According to r2SCAN+rVV10, an unsupported 6-cation-layer ZrO2 (101) slab cleaved from the tetragonal P42/nmc phase (indexed on a 3.6 × 3.6 × 5.2 Å cell, with 2 H2O taken up on each face, doped with 1 Al for Zr and 1 interstitial H per 45 Å² cell, dopants in the middle layers) (remark: not checked against measurements; the doped film is only metastable) has a solution energy (taking up corundum and H2O and giving off monoclinic ZrO2) of 1.177 eV per Al.